Computed values

## two-atom system of uncharged Mg and Xe in free space, lowest state identified, atoms colliding head-on, vs. initial relative kinetic energy
scalar-relativistic LDA results
remark: not checked against measurements
distance of closest approach r_0 at E = 1 eV: 2.527 angstrom
distance of closest approach r_0 at E = 3 eV: 2.149 angstrom
distance of closest approach r_0 at E = 10 eV: 1.758 angstrom
distance of closest approach r_0 at E = 30 eV: 1.413 angstrom
distance of closest approach r_0 at E = 100 eV: 1.046 angstrom
distance of closest approach r_0 at E = 300 eV: 0.785 angstrom

## amorphous ternary oxide containing gallium and zinc in a mole ratio of 1 to 2, O atom (neighbours Zn at 1.87 Å (which has 4 O), Zn at 1.89 Å (4 O), Zn at 2.01 Å (3 O), Zn at 2.16 Å (4 O); 2.58 Å from the defect) at an O vacancy holding one H (charge -1; as H on metal; the missing O was bonded to 2 Ga and 1 Zn; nearest metals Ga at 1.6 Å, Ga at 1.7 Å, Zn at 2.1 Å, Zn at 2.6 Å and Zn at 3.5 Å)
r²SCAN results
remark: such values missed their lab check; a learned potential made the glass; metals trap two of the electrons, and in HSE06 such forms are almost never as stable as charge +1
¹⁷O C_Q: 2.81 MHz
electric-field-gradient (EFG) asymmetry η: 0.48

## aqueous reaction with reactants Br₂ and InCl₂(NH₂)(H₂O) and products NH₂Br and InBrCl₂(H₂O), undissociated species, c = 1 mol/L, pure H2O as implicit solvent only
r2SCAN-D4/SMD//B3LYP-D4 results
remark: checked against only a few measurements
ΔG_rxn at 25 °C: -5.4 kJ mol⁻¹

## hydroxylated α-cristobalite SiO₂(101) (single silanols, 4.9 OH/nm²), surface O atom (bonded to Si, and to Hf of the adsorbate; 0.2 Å below the adsorbate-free surface's top heavy atom) beside the adsorbed product of the step O-Hf(C5H5)(NMe2)2* + O3 → O-Hf(C5H5)(NMe2)(NMeCH2-OOOH)* (earlier: HfCp(NMe2)3 binds at O-H and loses NMe2 as HNMe2), θ = 0.61 nm⁻²
r2SCAN on r2SCAN+rVV10 geometries results
remark: the product may have lower forms
O Bader charge (ground state): -1.47 e
Bader atomic charge q(O) in the core-hole final state, hole charge counted: -0.84 e